Task: estimate the DFT (r2SCAN) result for C on O's site next to Zr on Hf's site in HfO2 (space group Pca21) (charge -2, at a 4-fold site of O, C1 symmetry).
Answer: mean separation of the defect's carbon atom from 3 neighbouring hafnium atoms 2.115 Å and total spin magnetic moment 0 Bohr magnetons

Task: estimate the LAK on r²SCAN geometries result for CdTe (F-43m) with I on 6.25% of the Te sites (9.0×10²⁰ cm⁻³) (periodic array of neutral dopants, at the undoped r2SCAN+rVV10 lattice, no spin-orbit coupling) (remark: not checked against measurements; the sampled k-points may miss some valleys).
Answer: Fermi level position with respect to the conduction band edge (E_F − E_c) 1.087 eV

Q: What does PBEsol with a finer k-mesh on r²SCAN+rVV10 geometries give for a polar tetragonal (P4mm) BaTiO3(001) slab between the (001) faces of two short-circuited aluminum electrodes (17 cation planes thick, ending in BaO, fcc Al strained to fit the film, started as one domain, polarity named as it started) (remark: the same calculation in HSE06 missed its lab check; the film split into two opposed domains, so its polarization and field are only means; an electrode reconstructed; sensitive to spin; carriers spilled into the film in r2SCAN+rVV10, so barriers and fields reflect a pinned band edge, not the interface; rough, as the potential in the film isn't linear)?
A: The φ_Bn at the interface where P points from the electrode into the film is -0.37 eV, the φ_Bn at the interface where P points from the film into the electrode is -0.41 eV, the hole Schottky barrier height with polarization pointing away from the interface is 2.15 eV and the hole barrier Φ_h at the interface with positive bound polarization charge is 2.19 eV.

Task: estimate the r²SCAN+rVV10 result for α-In2Se3-like monolayer Ga2O3 (relaxed from a polar start, fourfold metal below and sixfold above) (remark: not checked against measurements).
Answer: minimum Ga–O distance for 4-fold coordinated Ga 1.78 Å, max d(Ga-O) for CN(Ga) = 4 1.88 Å, minimum Ga–O distance for 6-fold coordinated Ga 1.89 Å and max d(Ga-O) for CN(Ga) = 6 2.18 Å

Task: estimate the B2GP-PLYP-D3(BJ)//ωB97X-D3(BJ) result for the gas-phase dissociative ionization e⁻ + TeMe(NEt2) → Te(NEt2)⁺ + CH3 + 2 e⁻ (remark: not checked against measurements; a ground state's spin is unsure).
Answer: thermochemical threshold E_th(0 K) 9.20 eV

Q: What does DFT (r2SCAN) give for Zn_Co at the Si-terminated CoSi2(111)/Ta-terminated WC-type TaN(0001) coincidence interface (most stable site, one solute atom per 0.86 nm², matched at 7:12 surface cells, rotated by 10.9°, TaN strained by -2.2% and -2.2%) (remark: an idealized interface, with no sites tried inside the TaN)?
A: The closest Zn-Si separation at the solute atom is 2.41 Å, the closest Zn-Ta separation at the solute atom is 2.69 Å, the Bader charge on the Zn solute atom is -0.07 e and the Voronoi polyhedral volume of the Zn solute atom is 14.8 Å^3.

Q: What does DFT (r2SCAN) give for H_i in C-type Y2O3 (net spin 1 μB at charge 0 and 0 μB at charge -1, in a metastable form at charge 0) (remark: one charge is never the lowest (negative U); the host also self-traps holes; such energies were too low in their lab check)?
A: The vertical excitation energy from the VBM to the defect level, initial charge state 0 is 2.53 eV.

Task: estimate the PBEsol on r²SCAN+rVV10 geometries result for a T-phase (P42/nmc) ZrO2 (101) film with 6 layers of metal ions and vacuum on both sides (indexed on a 3.6 × 3.6 × 5.2 Å cell, bare, doped with 1 Al for Zr and 1 F for O per 45 Å² cell, dopants in the outermost cation layer) (remark: the same calculation in r2SCAN+rVV10 missed its lab check).
Answer: E_seg (referenced to the film center, negative if favorable) -0.963 eV per Al

Q: What does DFT (r2SCAN) give for Be-Ge co-doped wurtzite GaN with 12.5% Be and 12.5% Ge on the cation sites (stress-free, one quasi-random Ga36Be6Ge6N48 cell, single domain) (remark: not checked against measurements)?
A: The elastic stiffness coefficient c11 (Voigt notation) is 366 GPa, the elastic stiffness coefficient c12 (Voigt notation) is 126 GPa, the elastic stiffness coefficient c13 (Voigt notation) is 91 GPa, the elastic stiffness coefficient c33 (Voigt notation) is 390 GPa and the elastic stiffness coefficient c44 (Voigt notation) is 101 GPa.

Q: What does hybrid DFT (HSE06) give for Co_Ga in AlGa3P4 (space group P-43m) (an ordered alloy) (remark: this method missed its lab check)?
A: The highest stable charge state is 0.00 e and the minimum stable charge state is -1 e.

Q: What does DFT (r2SCAN) give for an O atom (bonded to 1 In and 2 Ga at 1.84 to 2.15 Å) in amorphous multicomponent oxide with In, Ga and Zn cations in a mole ratio of 1:4:1 (defect-free, quenched sample 8) (remark: such values missed their lab check; a learned potential made the glass)?
A: The ¹⁷O quadrupolar coupling constant C_Q is 6.36 MHz and the EFG asymmetry parameter η is 0.51.

Q: What does HISS give for the (B_C + Mg_Si) complex in 4H-SiC (on the hexagonal site of Si and the quasi-cubic site of C, net spin 2 μB at charge +1 and 1 μB at charge 0, in a metastable form at charge +1) (remark: one charge is never the lowest (negative U); such values missed their lab check)?
A: The luminescence band width at 0 K for capture of an electron by the defect with charge +1 is 0.43 eV.

Q: What does binary-encounter-Bethe (BEB) theory on G0W0 levels//ωB97X-D3(BJ) give for gaseous GeMe2(vinyl) (name: dimethyl(vinyl)germanium) (remark: not checked against measurements)?
A: The electron-impact TICS at 8 eV is 0.122 Å², the electron-impact TICS at 10 eV is 0.494 Å², the electron-impact TICS at 12 eV is 1.35 Å², the electron-impact TICS at 15 eV is 3.11 Å², the electron-impact TICS at 20 eV is 6.84 Å² and the electron-impact TICS at 30 eV is 11.9 Å².

Q: What does DFT (r2SCAN) give for an In atom (with a share of the trapped electrons; neighbours O at 2.10, 2.21, 2.22 and 2.64 Å; nearest metal Zn at 2.60 Å; 1.75 Å from the defect) at an O vacancy with one H 3.1 Å away (charge -1; as H on metal; the missing O was bonded to 2 Ga and 1 Zn; the metals nearest to the vacant site are In at 1.8 Å, Zn at 2.1 Å, Ga at 2.7 Å, In at 3.0 Å and Ga at 3.1 Å) in amorphous In-Ga-Zn oxide (In:Ga:Zn = 1:1:2) (remark: such values missed their lab check, which had only other elements; a learned potential made the glass; it may ionize in a larger cell; metals trap two of the electrons, and in HSE06 such forms are almost never as stable as charge +1; the sign means little, as η is near 1)?
A: The ¹¹⁵In NQCC (C_Q) is -306 MHz and the EFG asymmetry parameter η is 0.96.

Q: What does RPBE//r²SCAN+rVV10 give for the etch reaction CuCl(s) + Hacnac(g) → Cu(acnac)(g) + HCl(g) (acnac = 4-iminopent-2-en-2-olate) of CuCl (bulk) (space group F-43m) (remark: only r2SCAN+rVV10 has a lab check's verdict)?
A: The overall ΔE per removed atom is 1.58 eV.

Task: estimate the harmonic transition-state theory on optB88-vdW//rev-vdW-DF2 result for the step ScCl3* + H* -> ScCl2* + HCl* over Sc/Si-terminated ScSi(010), axes c < a < b (remark: the same calculation in rev-vdW-DF2 missed its lab check on barriers; freeing the products takes more than this barrier; the path's real top is probably higher; only an estimate, as no saddle converged; a reactant or product has no intact minimum).
Answer: log10 of the forward rate constant in s⁻¹ at 200 °C, per site at unit coverages -20.0, log10 of the forward rate constant in s⁻¹ at 300 °C, per site at unit coverages -13.9 and log10 of the forward rate constant in s⁻¹ at 400 °C, per site at unit coverages -9.6

Task: estimate the HSE06 on r²SCAN geometries result for an O atom (bonded to 1 In and 3 Zn; 2.77 Å from the defect) at interstitial H (charge -1; as a hydroxyl; nearest metals Zn at 2.3 Å, Zn at 2.4 Å, Zn at 2.4 Å, In at 2.7 Å and Zn at 2.8 Å) in amorphous indium zinc oxide with an atomic In:Zn ratio of 1:3 (remark: such values missed their lab check; a learned potential made the glass; it may ionize in a larger cell; metals trap two of the electrons, and in HSE06 such forms are almost never as stable as charge +1; includes a lasting rearrangement of the glass).
Answer: ¹⁷O quadrupolar coupling constant C_Q 3.12 MHz

Task: estimate the RPBE//rev-vdW-DF2 result for WO adsorbed on Si-terminated tetragonal WSi2(112) precovered with 12.1 O per nm² (1.24 nm² cell) (remark: the same calculation in rev-vdW-DF2 missed its lab check on clean surfaces; the surface itself rearranges; the layer rearranges into a higher form than its reference, and a lower one may exist; may include a further rebuilding of the surface).
Answer: E_f [reference phases: W(s), H2O(g), H2(g)] 2.16 eV and adsorption energy difference from the bare surface (positive if weaker) 2.61 eV

Q: What does DFT (r2SCAN) give for interstitial H near the orthorhombic Hf0.5Zr0.5O2(100)/amorphous Al2O3 interface (1.4 Å into the orthorhombic Hf0.5Zr0.5O2 from interface 1, bonded to 1 O + 1 Zr at charge +1, bonded to 2 Hf + 1 Zr at charge -2) (remark: one site in one model; a metastable level in HSE06; the H stays a proton, with its electrons on the stack's own atoms; the same calculation in HSE06 missed its lab check)?
A: The trap level E_t(0/-1) referenced to E_V of orthorhombic Hf0.5Zr0.5O2 is 1.88 eV.

Q: What does DFT (r2SCAN) give for the (Zn_Si + Zn_Si) complex in diamond cubic Si (space group Fd-3m) (in its lowest form at each charge) (remark: the spin is unsure)?
A: The V_rel (q = 0) is 4.7 Å^3, the dE_f/dε for biaxial strain in the (001) plane, tension positive, q = 0 is -36 meV/%, the minimum ∂E_form/∂ε over orientations, uniaxial tension along [110] with lateral relaxation, charge state 0 is -48 meV/% and the maximum ∂E_form/∂ε over orientations, uniaxial tension along [110] with lateral relaxation, charge state 0 is 15 meV/%.

Task: estimate the RPBE//rev-vdW-DF2 result for the NiSi(010) surface step CH3I(ad) → CH3(ad) + I(ad) (Ni/Si-terminated, cell edges b < a < c) (remark: not checked against measurements).
Answer: reaction energy E_rxn, non-interacting separate adsorbates -1.62 eV

Task: estimate the PBEsol on HSE06 geometries result for the (Hf_Al + H_i) complex in theta-Al2O3 (space group C2/m) (charge +1, spin 1/2, on the Al site with 6 O at a mean 1.93 Å, about Cs symmetry, nucleus: O with 2 Al at 1.77 to 1.82 Å and 1 Hf at 2.02 Å, 2.4 Å from the atom with the most spin, mean of 2 alike) (remark: this charge is never the stable one).
Answer: isotropic ¹⁷O hyperfine constant A_iso -39.0 MHz, anisotropic ¹⁷O hyperfine coupling constant b (A∥ = a + 2b) -9.59 MHz, ¹⁷O nuclear quadrupole coupling e²Qq/h -1.66 MHz and ∫(ρ↑ − ρ↓) dV over the atom's Voronoi cell 0.067 electrons

Task: estimate the PBEsol on HSE06 geometries result for Ga on Si's site next to Ga on Si's site in zinc-blende SiGe (space group F-43m) (an ordered alloy, charge -1, spin 1/2, about C2v symmetry, nucleus: Si with 4 Ge at 2.40 Å, 9.92 Å from the atom with the most spin, mean of 2 alike) (remark: the cell is far too small for this state; the isotropic part lacks core polarization).
Answer: isotropic hyperfine constant a(²⁹Si) -1.18 MHz and ²⁹Si dipolar hyperfine coupling T (A∥ = a_iso + 2T) -1.63 MHz

Q: What does RPBE//r²SCAN+rVV10 give for the etch step (*F)(*PH)GaF2 → the surface without it + GaF3(g) (GaF3 leaving; once the site has reacted with 3 HF) on clean GaP(110) surface (1.25 nm² cell) (remark: not checked against measurements; it's only for a move to another site)?
A: The ΔE_r for forming the adsorbed products, before they desorb is 0.04 eV.